At the r²SCAN level, monoclinic OsTl3Rb2O6 (space group No. 12) shows a sizes of spin moments (with spin-orbit coupling, Os) of 0.42 μB and a net spin moment (with spin-orbit coupling) of 0.93 μB per formula unit.

At the r²SCAN+U level, triclinic PaFeTlO5 (space group No. 2) shows a sizes of spin moments (with spin-orbit coupling, Fe) of 3.72 μB.

According to r²SCAN, monoclinic AuPdBi2O6 (space group No. 14) has a sizes of spin moments (with spin-orbit coupling, Pd) of 0.45 μB.

At the r²SCAN level, monoclinic CrWY2C3 (space group No. 8) shows a sizes of spin moments (with spin-orbit coupling, Cr) of 0.87 μB and a net spin moment (with spin-orbit coupling) of 0.87 μB per formula unit.